First-principles data

Q: What does RPBE//rev-vdW-DF2 give for the reaction SiI* + H* → HI* + Si* on Ru/Si-terminated CsCl-type RuSi(110) (remark: not checked against measurements)?
A: The reaction energy with each species adsorbed separately is 1.43 eV.